Calculated properties

[r²SCAN] MoNb2Ti3B4 (Amm2): net moment = 0.00 μB/atom
[r²SCAN] Mg2AsN3 (Cmc21): net moment = 0.00 μB/atom
[r²SCAN] CrVC (P21212) (remark: the magnetic order is undecided): net moment = 0.00 μB/atom
[r²SCAN+rVV10] CaRh2O4 (Pnma): net moment = 0.00 μB/atom
[r²SCAN+rVV10] TlPbSe2 (Cmcm): net moment = 0.00 μB/atom
[r²SCAN] Al5NbTi2 (I4/mmm): net moment = 0.00 μB/atom
[r²SCAN+rVV10] Al2S3 (Imm2): net moment = 0.00 μB/atom
[rev-vdW-DF2] PdThS2 (P3m1): net moment = 0.00 μB/atom
[r²SCAN] Nb3N2 (Immm): net moment = 0.00 μB/atom
[r²SCAN+rVV10] nevskite (bismuth monoselenide) (P-3m1): net moment = 0.00 μB/atom
[r²SCAN] ThBaSb2 (I41/amd): net moment = 0.00 μB/atom
[r²SCAN] Ir3CaSi2 (Imma): net moment = 0.00 μB/atom
[r²SCAN] Ir5Mn (P2/m): net moment = 0.00 μB/atom
[r²SCAN] Ba3LaAu4 (Im-3m): net moment = 0.00 μB/atom
[r²SCAN] LiO8 (R-3m) (remark: the magnetic order is undecided): net moment = 0.33 μB/atom
[r²SCAN] PtLiH3 (Cmcm): net moment = 0.00 μB/atom
[r²SCAN] HfPt2Si (Pnma): net moment = 0.00 μB/atom
[HSE] LiLa4NiO8 (Cmmm): net moment = 0.00 μB/atom
[r²SCAN] krutaite (copper diselenide): net moment = 0.00 μB/atom
[r²SCAN+U] cubic VSrO3 (Pm-3m): net moment = 0.20 μB/atom
[r²SCAN] GaInZn2O5 (P63/mmc): net moment = 0.00 μB/atom
[r²SCAN] Al3Co4Ta (I4/mmm): net moment = 0.28 μB/atom
[r²SCAN] anti-La2O3-type Mg3Sb2: net moment = 0.00 μB/atom
[HSE] Sc2La2SrO7 (I4/mmm): net moment = 0.00 μB/atom
[r²SCAN] Mg3Al (Pm-3m): net moment = 0.00 μB/atom
[r²SCAN] Ca2Sb (I4/mmm): net moment = 0.00 μB/atom
[r²SCAN+rVV10] Bi4SeS2 (R-3m): net moment = 0.00 μB/atom
[r²SCAN] ordered ZnTe0.5Se0.5 (R3m): net moment = 0.00 μB/atom
[r²SCAN] Cu2Li (Immm): net moment = 0.00 μB/atom
[r²SCAN] Ga2Ti5C3 (R-3m): net moment = 0.00 μB/atom
[r²SCAN] HfY3N4 (Cmmm): net moment = 0.00 μB/atom
[r²SCAN+rVV10] SnSc3B (Pm-3m): net moment = 0.00 μB/atom